{"formula": "hydroxylated α-Al2O3(0001), with 15.3 bridging OH per nm²", "case": "band of the O-H stretch of OH bonded to two Al (3 modes per cell) at the reacting site after the step O-H* + HfI4 → O-HfI3* + HI, 1.4 nm² cell", "xc": "r2SCAN+rVV10", "remark": "not checked against measurements; the product may have lower forms", "surface-normal component of the infrared intensity per cell [km/mol]": 100}
{"formula": "amorphous InGaZnO4 surface carrying 6.9 × 10¹⁴ OH/cm²", "case": "band of the symmetric Si-Cl stretch of Cl bonded to Si (the 2nd highest in wavenumber of 3 such; one mode per cell) at the reacting site before the step O-H* + O-Si(SiCl3)Cl2* → (O)2Si(SiCl3)Cl* + HCl (earlier: Si2Cl6 binds at O-H and loses Cl as HCl; SiCl3 = trichlorosilyl), supercell cross-section 1.2 nm²", "xc": "rev-vdW-DF2", "remark": "not checked against measurements; one small patch, and a learned potential made the glass", "surface-normal component of the infrared intensity per cell [km/mol]": 19}
{"formula": "(101) surface of α-cristobalite SiO2 with 4.9 Q³ silanols/nm²", "case": "band of the torsion of OH bonded to Hf (one mode per cell) at the reacting site before the step Hf-O-H* + AlMe3 → Hf-O-AlMe2* + CH4 (earlier: HfCl4 binds at O-H and loses Cl as HCl, then H2O replaces the grafted group's Cl with OH, releasing HCl (three times)), supercell cross-section 1.6 nm²", "xc": "PBEsol", "remark": "not checked against measurements; less sure, as it couples to atoms that were held; rough, from few k-points", "in-plane IR intensity per cell (x + y) [km/mol]": 11}
{"formula": "β-Si3N4(0001) with 6.0 NH2 and 6.0 NH per nm²", "case": "band of the N-H stretch of weakly hydrogen-bonded NH bonded to two Si (one mode per cell) at the reacting site after the step N-HfCl3* + N2H4 → N-HfCl2(NHNH2)* + HCl (earlier: HfCl4 binds at N-H and loses Cl as HCl), 1.5 nm² cell", "xc": "r2SCAN+rVV10", "remark": "not checked against measurements; the product may have lower forms", "surface-normal component of the infrared intensity per cell [km/mol]": 17}
{"formula": "hydroxylated monoclinic HfO2(-111), with 2.3 terminal OH and 2.3 bridging OH per nm²", "case": "band of the symmetric C-H stretch of CH3 bonded to C (mixed with the symmetric C-H stretch of CH2 bonded to two C; one mode per cell) at the reacting site after the step O-H* + Si(nPr)Cl3 → O-Si(nPr)Cl2* + HCl, 1.3 nm² cell", "xc": "PBEsol", "remark": "not checked against measurements; the product may have lower forms", "surface-normal component of the infrared intensity per cell [km/mol]": 20}
{"formula": "Si(100)-(2×1)-H phase with all dimers doubly occupied as H–Si–Si–H", "case": "band of the C-H stretch of CH2 bonded to C and N (the 2nd highest in wavenumber of 4 such; 3 modes per cell) at the reacting site after the step Si-H* + Hf(NEt2)4 → Si-Hf(NEt2)3* + HNEt2, supercell cross-section 1.2 nm²", "xc": "rev-vdW-DF2", "remark": "not checked against measurements; the product may have lower forms", "surface-normal component of the infrared intensity per cell [km/mol]": 37}